{"compound": "HfO2 in the tetragonal P42/nmc phase with 18.8% titanium substitution on the cation sublattice", "system": "cell and ions relaxed to zero stress, single Hf26Ti6O64 SQS cell", "method": "r2SCAN+rVV10", "remark": "this method missed its lab check; the tetragonal cell is distorted, and is tetragonal only on average; the cell is held, and may deform if free", "mean static permittivity (at fixed strain)": 45.4, "lowest principal static permittivity (at fixed strain)": 18.9, "middle principal static permittivity (at fixed strain)": 36.3, "highest principal static permittivity (at fixed strain)": 80.9}